Computed values

We ran DFT-PBEsol on As_O in Ba2ZrSnO6 in Fm-3m, no. 225 (1 of 24 replaced) and found that its substitution energy is 8.29 eV.